Calculated properties

DFT-r2SCAN predicts that LaY3Ga4 (P4/mmm) has a lattice constant a of 5.125 Å and a lattice constant c of 7.226 Å.
DFT-PBEsol gives an iodine-on-sulfur substitution (I_S) (site 4 of 6) in a sheet of Sb3AsS6 (1 in 18) a lattice constant a of 3.767 Å, a lattice constant b of 10.45 Å, a height between the outermost atoms of 5.071 Å, a mean distance from the doped site to its nearest neighbour of 3.093 Å and a change in area per atom of 5.726 %.
DFT-r2SCAN gives MoNiCu (No. 187) a lattice constant a of 4.119 Å, a lattice constant c of 2.515 Å, a density of 9.807 g/cm³, a mean distance to the nearest neighbour of 2.424 Å and a shortest distance between two atoms of 2.378 Å.
DFT-r2SCAN predicts that a nickel-on-chromium substitution (Ni_Cr) (site 2 of 2) in Cr2WMoC4 (No. 25) (1 in 8) has a lattice constant a of 2.739 Å, a lattice constant b of 2.827 Å, a lattice constant c of 9.696 Å, a mean distance from the doped site to its 6 nearest neighbours of 2.165 Å and a change in volume per atom of 0.351 %.
DFT-r2SCAN gives a palladium-on-zinc substitution (Pd_Zn) in chalcopyrite ZnGeAs2 (25% Pd) a lattice constant a of 5.704 Å, a lattice constant c of 11.12 Å, a mean distance from the doped site to its 4 nearest neighbours of 2.416 Å and a change in volume per atom of 0.229 %.
DFT-PBEsol predicts that a sulfur-on-oxygen substitution (S_O) (site 2 of 3) in Bi3GaO6 (No. 14) (1 in 24) has a lattice constant a of 5.531 Å, a lattice constant b of 6.357 Å, a lattice constant c of 9.821 Å, a mean distance from the doped site to its nearest neighbour of 2.397 Å and a change in volume per atom of 4.329 %.
DFT-HSE06 predicts that Au substituting for Cu in delafossite ScCuO2 (R-3m) (6.25% Au) has a lattice constant a of 3.224 Å, a lattice constant c of 17.13 Å, a mean distance from the doped site to its 2 nearest neighbours of 1.978 Å and a change in volume per atom of 0.509 %.
DFT-r2SCAN gives a zinc-on-chromium substitution (Zn_Cr) in Ba2CrNbO6 (No. 225) (1 in 4) (remark: not the ground state) a lattice constant a of 8.069 Å, a mean distance from the doped site to its 6 nearest neighbours of 2.095 Å and a change in volume per atom of 0.578 %.